DFT results

We ran r²SCAN on Ta4N3 (space group #139) and found that its lowest optical phonon frequency at Γ (imaginary shown as negative) is 82.69 cm⁻¹.
We ran r²SCAN on Mg6SnO8 (space group Fm-3m) and found that its lowest optical phonon frequency at Γ (imaginary shown as negative) is 178.8 cm⁻¹, its average lattice thermal conductivity at 300 K is 11.54 W/mK and its directionally averaged lattice thermal conductivity at 300 K without isotope scattering is 11.82 W/mK.
When CaCu2SiS4 (space group #121) (-0.8% strain applied along the [100] axis) is calculated with PBEsol, the lowest optical phonon frequency at Γ (imaginary shown as negative) is 57.00 cm⁻¹, the average high-frequency dielectric constant is 7.053 and the directionally averaged long-wavelength refractive index is 2.656.
We ran PBEsol on magnesium germanium nitride (MgGeN2) (space group #166) and found that its lowest optical phonon frequency at Γ (imaginary shown as negative) is 213.3 cm⁻¹, its average high-frequency dielectric constant is 6.300, its average lattice thermal conductivity at 300 K is 18.60 W/mK, its in-plane (⊥ c) lattice thermal conductivity at 300 K is 20.69 W/mK, its lattice thermal conductivity in the c direction at 300 K is 14.44 W/mK and its directionally averaged lattice thermal conductivity at 300 K without isotope scattering is 19.62 W/mK.
When ordered CaHf0.5Zr0.5Sb2 (space group #10) is calculated with r²SCAN, the lowest optical phonon frequency at Γ (imaginary shown as negative) is 61.04 cm⁻¹.
We ran optPBE-vdW on RhNiAl2 (space group Cmmm) and found that its lowest optical phonon frequency at Γ (imaginary shown as negative) is 115.0 cm⁻¹.
We ran MACE-MPA-0 (machine-learned potential) on Lu3CuO6 (space group P-1) (+1% uniaxial strain along [100]) and found that its lowest optical phonon frequency at Γ (imaginary shown as negative) is 78.74 cm⁻¹.
When BeCu2SnTe4 (space group #82) is calculated with PBEsol, the lowest optical phonon frequency at Γ (imaginary shown as negative) is 55.51 cm⁻¹, the average lattice thermal conductivity at 300 K is 9.602 W/mK, the in-plane (⊥ c) lattice thermal conductivity at 300 K is 9.987 W/mK, the lattice thermal conductivity in the c direction at 300 K is 8.830 W/mK and the directionally averaged lattice thermal conductivity at 300 K without isotope scattering is 9.865 W/mK.